Simulation summary

At the LDA level, BiAlO2S (P4mm, no. 99) shows a harmonic average of the effective mass of holes over crystal directions of 0.576 m_e, a G_Hill of 56.54 GPa, a VRH Young's modulus of 146.5 GPa, an elastic tensor component C11 of 222.1 GPa and an elastic tensor component C12 of 129.9 GPa. According to HISS, Li5InF8 (I-4m2) has a calculated lowest direct bandgap of 9.258 eV and a harmonic average of the effective mass of holes over crystal directions of 3.344 m_e. At the GGA-PBEsol level, CSi3 (P-6m2, no. 187) (remark: without LO-TO splitting) shows a top zone-centre optical mode of 740 cm⁻¹. According to PBE0, ordered Mg0.25Cd0.5Zn0.25Te (R3m, no. 160) has a calculated E_gap of 2.48 eV. At the PET-OMat-S (machine-learned potential) level, CaAlIn (I4/mmm, no. 139) shows a B_0 of 40 GPa. At the HISS level, ordered Cd0.75Hg0.25S0.75Te0.25 (P3m1, no. 156) shows an average electron effective mass of 0.14 m_e. At the PET-OMat-S (machine-learned potential) level, Mn2NiPt9 (P-3m1, no. 164) (+1.6% (0001) biaxial strain) shows a lowest optical-branch frequency at the BZ center (negative for an imaginary mode) of 67.54 cm⁻¹. At the r²SCAN level, Nb2SiP (P4mm) shows a phonon contribution to the basal-plane electrical resistivity at 300 K of 24.34 μΩ·cm, a phonon-limited resistivity along the c axis at 300 K of 120.4 μΩ·cm, an electron-phonon coupling parameter of 0.583 and an electron MFP at 300 K of 4.590 nm. According to HSE, BeMg3S4 (I-42m, no. 121) has a calculated lowest direct bandgap of 4.534 eV. According to HSE06+D3, N (nitrogen) (P63/mmc, no. 194) ([11-20] axis strained uniaxially by +4.5%) (remark: doubtful: two programs disagree under rev-vdW-DF2) has a cell length c of 7.357 Å. In the lab, unstrained N2 (β, hexagonal close-packed, P63/mmc) shows a = 4.042, c = 6.601 Å. According to rev-vdW-DF2, ZrS2 (zirconium disulfide) (R-3m, no. 166) (-1.5% (0001) biaxial strain) has a calculated E_gap of 0.57 eV. As measured, unstrained ZrS2 (1T, P-3m1) has a band gap of 1.68 eV. According to r2SCAN+SOC, ZrTa2C (Cmmm, no. 65) has a density of states N(E) averaged over approximately E_F ± 0.2 eV of 0.538 states/eV per atom and an average Fermi velocity of 3.732 10⁵ m/s. According to mBJ, ordered LiGaSe0.5S0.5Te (P1, no. 1) (remark: doubtful) has an average electron effective mass of 0.65 m_e. According to MACE-MPA-0 (machine-learned potential), BeZn2STe2 (P63mc, no. 186) has a volume per atom of 24.1 A^3/atom. At the PET-MAD-S 1.6 (machine-learned potential) level, Ag2CdSnTe3Se (Cm) shows a formation energy of -0.31 eV/atom. According to r²SCAN, In5P4Sb (R3m) has a lowest optical-branch frequency at the BZ center (negative for an imaginary mode) of 30.46 cm⁻¹ and a κ_lat ⊥ c at 300 K of 18.52 W/mK.